Calculated properties

Tm₂GeTe₄ (P2/c, No. 13) / r²SCAN+rVV10 / calculated density 6.99 g/cm3 / energy relative to the most stable decomposition products 22 meV/atom
CrHfTe (P4/nmm, No. 129), double counting: fixed, bands: r2scan, kelvin: 600 / r²SCAN+DMFT at 600 K with a fixed double counting / percentage of magnetic-ion-derived states at the poorer edge of the DMFT gap Eg, reported as 0 if Eg is zero or set by a wide band 0.00 % / DMFT average long-lived local moment per Cr atom 2.38 Bohr magnetons
YPSe₃ (P2₁, No. 4) / r²SCAN+rVV10 / calculated lowest direct bandgap 1.98 eV
SrCaSi2F12 (P2) / r²SCAN / calculated density 3.63 g/cm3 / energy relative to the most stable decomposition products 28 meV/atom / cohesive energy of the solid 5.22 eV/atom
BiCo₂MoO₄NF₂ (I4mm, No. 107) / r²SCAN+rVV10 / site magnetic moment (max.) 2.48 Bohr magnetons / saturation magnetisation μ_0M_s 0.00 T / magnetic energy difference ΔE = E_other − EFM (lowest-energy other order) -39.4 meV per magnetic atom
Hf₃Mn₂GaN (Fd-3m, No. 227) / r²SCAN / B0 139 GPa
La3Mg3PdGe2 (P-62m) / r²SCAN / volume per atom 24.6 Å^3/atom
Ge₃TaSb₂₃Se₄₃ (R3, No. 146), scheme: MBD-FI, parts: layers / HSE06 without dispersion (on r²SCAN+rVV10's structures) / E_exf (HSE06, no dispersion) -0.2 meV Å⁻²
NaMgScWO₆ (R3, No. 146) / r²SCAN / G 81 GPa / Young's modulus 206 GPa
BiCuNi₂O₄ (P2₁/m, No. 11), spin-paired calculation / r²SCAN+rVV10 / calculated energy gap 0.00 eV
Ca₂TiGeO₆ (P2₁/c, No. 14) / HSE06 / calculated energy gap 4.82 eV
Ca₂SnS₄ (P-4, No. 81) / r²SCAN+rVV10 / net magnetic moment μ 0.00 Bohr magnetons per atom
Sc2IrO6 (P-31m) / r²SCANh / calculated energy gap 0.94 eV
ZrTiVO₆ (P2₁2₁2₁, No. 19) / r²SCAN+U / formation energy -3.19 eV/atom
In₂SbTe₅ (P1, No. 1) / r²SCAN+rVV10 / volume per atom 35.4 Å^3/atom
In₅C₁₀F₈ (P-1, No. 2), spin-paired calculation / r²SCAN+rVV10 / calculated energy gap 0.00 eV
Zn₂Nb₂Te₅ (Cm, No. 8) / r²SCAN+rVV10 / calculated density 6.55 g/cm3 / energy relative to the most stable decomposition products 125 meV/atom / cohesive energy of the solid 3.69 eV/atom
AlTa₃N₆ (P-4m2, No. 115) / r²SCAN / calculated energy gap 1.23 eV
TiTa₁₅Fe₃₂Al₁₆ (Im-3m, No. 229) / r²SCAN / formation energy -0.29 eV/atom
NiGaO3 (P21/c) / r²SCAN+U / calculated density 6.33 g/cm3 / energy relative to the most stable decomposition products 160 meV/atom
Fe₃RuO₆ (Ia-3, No. 206) / r²SCAN+U / formation energy -1.49 eV/atom
Ba₂Zn₃Se₅ (I4/mmm, No. 139) / r²SCAN / volume per atom 31.4 Å^3/atom
chalcopyrite BeCN₂ (I-42d, No. 122) / r²SCAN+rVV10 / formation energy -0.54 eV/atom
Hf5Fe2Cu (Cm) / r²SCAN / net magnetic moment μ 0.00 Bohr magnetons per atom
Cu3VO6 (C2/c) / r²SCAN / formation energy -1.10 eV/atom
SrMnO₂ (P6₃mc, No. 186) / r²SCAN / spin-spiral stabilization energy relative to the most stable collinear configuration 4.5 meV per magnetic atom / twist rate of the spin spiral 678 ° per nm / spin-spiral period 5 Å / angle away from parallel or antiparallel alignment for the spiral's nearest rotating spins 60 deg
La2CuSiN4 (P-1) / r²SCAN / calculated density 5.79 g/cm3 / energy relative to the most stable decomposition products 142 meV/atom / cohesive energy of the solid 5.56 eV/atom / N(EF) 0.08 per eV per atom
MgNb (Cmme, No. 67) / r²SCAN / formation energy 0.05 eV/atom
HfFe9Ge4Si2Bi (R3m) / r²SCAN / formation energy -0.11 eV/atom
CsMn4NCl6 (Pm) / r²SCAN+U+rVV10 / net magnetic moment μ 0.00 Bohr magnetons per atom
potassium tetrafluorochlorate(III) (KClF₄) (I4/mcm, No. 140) / r²SCAN / net magnetic moment μ 0.00 Bohr magnetons per atom
SrCrCoPdP₃ (Pc, No. 7) / r²SCAN / energy relative to the most stable decomposition products 76 meV/atom / N(EF) 0.45 per eV per atom